Simulation summary

With GGA-PBEsol, we obtain for Ba2YZrO6 (C2/m) a reflectance (589 nm) of 7.183 %, a refractive index n (λ = 589 nm) of 1.729, an absorption index k at 589 nm of 0.061, a refractive index n (λ = 193 nm) of 2.518 and an absorption index k at 193 nm of 1.051.
With DFT-LDA, we obtain for Sc2MnTeO8 (Cmmm) (spin-paired calculation) a reflectance (589 nm) of 29.13 %, a refractive index n (λ = 589 nm) of 2.840, an absorption index k at 589 nm of 1.133, a refractive index n (λ = 193 nm) of 1.863 and an absorption index k at 193 nm of 1.564.